DFT results

| Compound | Case | Theory | Remark | Result |
|---|---|---|---|---|
| H2O2/HF-mediated oxidation of the Ge-Ge bond of GeH(GeH3)(OH)-GeH3 (cluster model for Ge) in water | extra explicit H2O: 3, etchant: 1 M and preassociated, oxidation: multistep | r2SCAN-D4/SMD//B3LYP-D4 | this method missed its lab check | Gibbs free energy of the reactant complex relative to the separated reactants at 25 °C 10.6 kJ mol⁻¹; free energy ΔG of the reaction intermediate referenced to infinitely separated reactants (adduct, 25 °C) 23.6 kJ mol⁻¹; free energy of the second transition state (Ge–O bond forming, Ge–Ge and O–O bonds breaking, hydrogen transfer) with respect to the isolated reactants at 25 °C 92.9 kJ mol⁻¹; product-complex free energy at 25 °C, referenced to the free reactants -360.5 kJ mol⁻¹ |
| cleavage of the Ga–O bond by H2SO4 in water for the Ga(OH)2(H2O)-OGa(OH)2(H2O) cluster model of Ga2O3 | with 3 extra waters treated explicitly, 1 mol L⁻¹ preassembled etchant, metal first coordinates the incoming group | ωB97M-V/SMD//B3LYP-D4 | this method missed its lab check; includes the metal's uptake of water; the metal may hold too few waters; forms with a further bridge, which can be much lower, were left out | Gibbs free energy of the reactant complex relative to the separated reactants at 25 °C -62.5 kJ mol⁻¹; activation free energy from the separated reactants to the first transition state (Ga–O bond formation) at 25 °C -48.6 kJ mol⁻¹; Gibbs energy with respect to the infinitely separated reactants of the intermediate with the bond intact and a new group other than water coordinated to the metal at 25 °C -80.5 kJ mol⁻¹; ΔG‡ of the second TS (Ga–O scission with H transfer, 25 °C) measured from the separated reactants -24.5 kJ mol⁻¹; product-complex free energy at 25 °C, referenced to the free reactants -66.7 kJ mol⁻¹ |
| aqueous cleavage of the Si-O bond of Si(OH)2-O in the ring Si(OH)2O(SiH2O)2 (a cluster model of strained SiO2) by HO2⁻ (keeping its O-O bond) | 3 extra explicit H2O, [etchant] = 1 M, associative pathway | ωB97M-V/C-PCM//B3LYP-D4 | this method missed its lab check | Gibbs free energy of the reactant complex relative to the separated reactants at 25 °C -27.8 kJ mol⁻¹; activation free energy from the separated reactants to the first transition state (Si–O bond formation) at 25 °C 18.0 kJ mol⁻¹; free energy ΔG of the reaction intermediate referenced to infinitely separated reactants (adduct, 25 °C) -8.9 kJ mol⁻¹; Gibbs free energy of TS2 (Si–O bond cleavage) relative to the separated reactants at 25 °C 22.2 kJ mol⁻¹; product-complex free energy at 25 °C, referenced to the free reactants -20.5 kJ mol⁻¹ |
| attack by H2F3⁻(aq) on the SiON model cluster Si(OSiH3)2(NH2)-NHSiH3 with rupture of the Si–N bond | 3 extra explicit H2O, [etchant] = 1 M, associative pathway | ωB97M-V/C-PCM//B3LYP-D4 | this method missed its lab check | Gibbs free energy of the reactant complex relative to the separated reactants at 25 °C 38.1 kJ mol⁻¹; activation free energy from the separated reactants to the first transition state (Si–F bond formation) at 25 °C 43.9 kJ mol⁻¹; G_rel of the 1st intermediate (adduct, T = 25 °C, referenced to separated reactants) -20.0 kJ mol⁻¹; free energy of intermediate 2 (an adduct) with respect to the isolated reactants at 25 °C 14.2 kJ mol⁻¹; Gibbs free energy of TS3 (Si-F bond formation) relative to the separated reactants at 25 °C 42.7 kJ mol⁻¹; ΔG(INT3, adduct) vs. separated reactants at 25 °C -44.9 kJ mol⁻¹ |
| splitting of the silicon–nitrogen bond of SiF2-NH in the SiF2NH(SiH2NH) ring, a molecular model of silicon nitride, on reaction with H3PO4 in water | 3 extra explicit H2O, [etchant] = 1 M, associative pathway | r2SCAN-D4/SMD//B3LYP-D4 | this method missed its lab check | Gibbs free energy of the reactant complex relative to the separated reactants at 25 °C 22.5 kJ mol⁻¹; G_rel of the 1st intermediate (adduct, T = 25 °C, referenced to separated reactants) 15.3 kJ mol⁻¹; ΔG(separated reactants → TS2) at 25 °C with 2 H transfers in TS2 14.3 kJ mol⁻¹; free energy of intermediate 2 (an adduct) with respect to the isolated reactants at 25 °C -66.4 kJ mol⁻¹; free energy of the third activated complex (H transfer) relative to the sum of the individual reactant free energies at 25 °C -52.6 kJ mol⁻¹; ΔG(INT3, adduct) vs. separated reactants at 25 °C -47.8 kJ mol⁻¹ |
| Si-Ge bond oxidation of the SiGe model cluster SiH3-GeH3 by aqueous peroxyacetic acid/HF | 3 extra waters included explicitly, relative to the preassociated etchant at 1 M, single-step oxidation path | PBE0-D3(BJ)/SMD//B3LYP-D4 | this method missed its lab check | Gibbs free energy of the reactant complex relative to the separated reactants at 25 °C 25.0 kJ mol⁻¹; Gibbs free energy of activation from the separated reactants, Si–O and Ge–O forming, Si–Ge and O–O breaking, 2 H transferred, T = 25 °C 103.6 kJ mol⁻¹; product-complex free energy at 25 °C, referenced to the free reactants -393.6 kJ mol⁻¹ |
| water-induced Si–F bond scission in the Si(SiH3)3–F cluster model of post-halogen-etch Si in aqueous media | 2 additional explicit water molecules, pure water, associative mechanism | ωB97M-V/C-PCM//B3LYP-D4 | this method missed its lab check | Gibbs free energy of the reactant complex relative to the separated reactants at 25 °C 20.0 kJ mol⁻¹; activation free energy from the separated reactants to the first transition state (Si–O bond formation) at 25 °C 72.6 kJ mol⁻¹; G_rel of the 1st intermediate (adduct, T = 25 °C, referenced to separated reactants) 68.5 kJ mol⁻¹; free energy of intermediate 2 (an adduct) with respect to the isolated reactants at 25 °C 87.8 kJ mol⁻¹; free-energy change from the separated reactants to the third transition state at 25 °C (breaking of the Si-F bond and transfer of 2 H) 90.6 kJ mol⁻¹; product-complex free energy at 25 °C, referenced to the free reactants 32.4 kJ mol⁻¹ |
| aqueous cleavage of the Zn-O bond of Zn(OH)(H2O)2-OIn(OH)2(H2O) (a cluster model of an oxide of In, Ga, Zn or Sn, such as IGZO or ITO) by H2O2 (keeping its O-O bond) | explicit solvation by 3 further H2O, 1 mol dm⁻³ etchant, mechanism in which the metal first coordinates the new ligand | PBE0-D3(BJ)/SMD//B3LYP-D4 | this method missed its lab check; includes the metal's uptake of water; the metal may hold too few waters; forms with a further bridge, which can be much lower, were left out | Gibbs free energy of the reactant complex relative to the separated reactants at 25 °C -2.0 kJ mol⁻¹; activation free energy from the separated reactants to the first transition state (Zn–O bond formation) at 25 °C 8.6 kJ mol⁻¹; G_rel of the 1st intermediate (intact bond, new metal-bound group other than H2O, T = 25 °C, referenced to separated reactants) 0.5 kJ mol⁻¹; ΔG‡(TS2, H transfer) measured from the separated reactants at 25 °C 6.7 kJ mol⁻¹; free energy of intermediate 2, with the bond unbroken and a new non-aqua ligand on the metal centre, relative to the isolated reactants at 25 °C 0.7 kJ mol⁻¹; ΔG(TS3, Zn–O cleavage) vs. separated reactants at 25 °C 29.7 kJ mol⁻¹ |
| aqueous cleavage of the Sn-O bond of Sn(OH)3-OSn(OH)2CH3 (a cluster model of a tin-oxo resist) by acid hydrolysis with H3O⁺ | hydrolysis in 1 M etchant with 3 extra explicit solvent waters | ωB97M-V/C-PCM//B3LYP-D4 | this method missed its lab check; includes the metal's uptake of water; the metal may hold too few waters; forms with a further bridge, which can be much lower, were left out | Gibbs free energy of the reactant complex relative to the separated reactants at 25 °C -70.3 kJ mol⁻¹; Gibbs free energy of activation for Sn–O bond cleavage at 25 °C relative to the separated reactants -30.7 kJ mol⁻¹; product-complex free energy at 25 °C, referenced to the free reactants -56.1 kJ mol⁻¹ |
| aqueous VO(OH)2-OVO(OH)2 + F⁻ reaction (V–O cleavage, V2O5 cluster model) | explicit solvation by 3 further H2O, 1 mol dm⁻³ etchant, mechanism in which the metal first coordinates the new ligand | ωB97M-V/SMD//B3LYP-D4 | this method missed its lab check; a structure keeps a stray imaginary mode; includes the metal's uptake of water; the metal may hold too few waters; forms with a further bridge, which can be much lower, were left out | Gibbs free energy of the reactant complex relative to the separated reactants at 25 °C 1.5 kJ mol⁻¹ |
| hydrolytic cleavage of the Si-O linkage of Si(C6H5)(OH)2-OSiH3 in neutral water (cluster model, low-k film or silane monolayer) | 3 additional explicit water molecules, pure water, associative mechanism | ωB97M-V/SMD//B3LYP-D4 | this method missed its lab check | Gibbs free energy of the reactant complex relative to the separated reactants at 25 °C 5.7 kJ mol⁻¹; activation free energy from the separated reactants to the first transition state (Si–O bond formation) at 25 °C 48.7 kJ mol⁻¹; G_rel of the 1st intermediate (adduct, T = 25 °C, referenced to separated reactants) 48.1 kJ mol⁻¹; ΔG‡(TS2, H transfer) measured from the separated reactants at 25 °C 87.4 kJ mol⁻¹; free energy of intermediate 2 (an adduct) with respect to the isolated reactants at 25 °C 86.2 kJ mol⁻¹; product-complex free energy at 25 °C, referenced to the free reactants 23.6 kJ mol⁻¹ |
| aqueous cleavage of the Ga-O bond of Ga(OH)2(H2O)-OIn(OH)2(H2O) (a cluster model of an oxide of In, Ga, Zn or Sn, such as IGZO or ITO) by F⁻ | explicit solvation by 3 further H2O, 1 mol dm⁻³ etchant, mechanism in which the metal first coordinates the new ligand | r2SCAN-D4/SMD//B3LYP-D4 | this method missed its lab check; includes the metal's uptake of water; the metal may hold too few waters; forms with a further bridge, which can be much lower, were left out | Gibbs free energy of the reactant complex relative to the separated reactants at 25 °C -45.4 kJ mol⁻¹; activation free energy from the separated reactants to the first transition state (Ga–F bond formation) at 25 °C -23.2 kJ mol⁻¹; Gibbs energy with respect to the infinitely separated reactants of the intermediate with the bond intact and a new group other than water coordinated to the metal at 25 °C -44.1 kJ mol⁻¹; Gibbs free energy of TS2 (Ga–O bond cleavage) relative to the separated reactants at 25 °C -18.0 kJ mol⁻¹ |
| aqueous-phase oxidation by the ClO⁻ anion of the Ge–H bond in SiGe modeled as a GeH2(SiH3)–H cluster | concerted oxidation with 3 additional explicit waters, etchant concentration 1 mol L⁻¹ | ωB97M-V/SMD//B3LYP-D4 | this method missed its lab check | Gibbs free energy of the reactant complex relative to the separated reactants at 25 °C 31.2 kJ mol⁻¹; Gibbs energy of the transition state relative to the separated reactants (Ge-O forms, H-O forms, Ge-H breaks and O-Cl breaks, 25 °C) 133.1 kJ/mol; product-complex free energy at 25 °C, referenced to the free reactants -310.6 kJ mol⁻¹ |
| wet chemical oxidation of the Si-Si bond in silicon (cluster model SiF3-SiH2F) by aqueous HO2⁻ | stepwise oxidative pathway, 1 M etchant, 3 added explicit waters | LC-ωPBE-D3(BJ)/SMD//B3LYP-D4 | this method missed its lab check | Gibbs free energy of the reactant complex relative to the separated reactants at 25 °C 15.5 kJ mol⁻¹; first transition-state Gibbs energy referenced to infinitely separated reactants (silicon–oxygen bond formation and 2 hydrogen transfers, 25 °C) 15.7 kJ mol⁻¹; G_rel of the 1st intermediate (adduct, T = 25 °C, referenced to separated reactants) -81.3 kJ mol⁻¹; Gibbs energy of the second transition state relative to the separated reactants (Si-O forms, Si-O breaks and H transfer, 25 °C) -36.8 kJ/mol; ΔG_rel of the 2nd intermediate vs. free reactants (uncleaved bond), 25 °C -65.6 kJ mol⁻¹; TS3 Gibbs energy relative to the separated reactants at 25 °C (Si-O formation, Si-Si rupture, O-O rupture, H transfer) -12.9 kJ mol⁻¹ |
| aqueous oxidation of the Si-Si bond of SiF-Si at a corner of a ten-atom cage cut from silicon and capped with H, as on a (111) face (a cluster model of silicon) by peracetic acid with HF | extra explicit H2O: 3, etchant: 1 M and preassociated, oxidation: multistep | ωB97M-V/SMD//B3LYP-D4 | this method missed its lab check | Gibbs free energy of the reactant complex relative to the separated reactants at 25 °C 23.9 kJ mol⁻¹; first transition-state Gibbs energy referenced to infinitely separated reactants (silicon–oxygen bond formation and 3 hydrogen transfers, 25 °C) 72.1 kJ mol⁻¹; free energy ΔG of the reaction intermediate referenced to infinitely separated reactants (adduct, 25 °C) 65.7 kJ mol⁻¹; Gibbs free energy of TS2 (Si–O bond formation, Si–Si and O–O bond cleavage, 2 H transfers) relative to the separated reactants at 25 °C 85.7 kJ mol⁻¹; product-complex free energy at 25 °C, referenced to the free reactants -482.2 kJ mol⁻¹ |
| Si–C scission (cluster: SiF3-CH3, model for: low-k SiCOH, etchant: aq. F⁻) | 6 extra explicit H2O, [etchant] = 1 M, associative pathway | PBE0-D3(BJ)/SMD//B3LYP-D4 | this method missed its lab check | Gibbs free energy of the reactant complex relative to the separated reactants at 25 °C 20.8 kJ mol⁻¹; G_rel of the 1st intermediate (adduct, T = 25 °C, referenced to separated reactants) -3.5 kJ mol⁻¹; free energy of intermediate 2 (an adduct) with respect to the isolated reactants at 25 °C 19.5 kJ mol⁻¹; relative free energy of the third TS with respect to the separated reactants, Si-C scission and H transfer at 25 °C 117.1 kJ mol⁻¹; product-complex free energy at 25 °C, referenced to the free reactants -94.5 kJ mol⁻¹ |